a (11-23) grain boundary in Ru by LDA (SIESTA, on a learned potential's structure, single-ζ) => RA product 0.5955 fΩ m²
Σ = 9 (221) coincidence site lattice boundary in pure molybdenum by LDA (CP2K, unrelaxed, basis: double-ζ polarised) => RA product 0.888 fΩ m²
a Σ11(113) grain boundary in Cu with O in hole 1, in a 4-fold cell by LDA (SIESTA, unrelaxed, basis: double-ζ polarised, transmission mesh ang: 130) => RA product 0.2806 fΩ m²
F-doped Rh Σ13(134) GB (interstitial site 2) by r2SCAN (CP2K, on a learned potential's structure) => RA product 0.4361 fΩ m²
a Σ17(530) grain boundary in Cu with C in hole 2 and O for its tight atom by LDA (CP2K, on a learned potential's structure) => RA product 0.7067 fΩ m²
Σ11(113) CSL boundary in Cu with C occupying interstice 1 in a 2-fold enlarged cell by r2SCAN (our DFT code, on a learned potential's structure) => RA product 0.5278 fΩ m²
a Σ9(114) grain boundary in Mo with O in hole 3 and O for its roomy atom and O for its tight atom by LDA (CP2K, unrelaxed, minimal basis) => RA product 1.095 fΩ m²
Ru (20-21) GB with O interstitials at sites 1 and 3 by LDA (SIESTA, unrelaxed, basis: double-ζ polarised, transmission mesh ang: 130) => RA product 0.5561 fΩ m²
a Σ3(111) grain boundary in Cu with B for its roomy atom by r2SCAN (CP2K, on a learned potential's structure, mesh ang: 56, transmission mesh ang: 130) => RA product 0.5213 fΩ m²
Ru GB (11-23) with interstitial impurities (C at site 1, O at site 2) by LDA (SIESTA, unrelaxed, basis: double-ζ polarised, transmission mesh ang: 130) => RA product 0.6424 fΩ m²
Σ5(210) Cu grain boundary with C at interstitial site 2 and S at the loose substitutional site by LDA (SIESTA, on a learned potential's structure, single-ζ) => RA product 0.8013 fΩ m²
(11-24) grain boundary in ruthenium with carbon replacing the host atom at the compressed site by r2SCAN (our DFT code, on a learned potential's structure) => RA product 0.6938 fΩ m²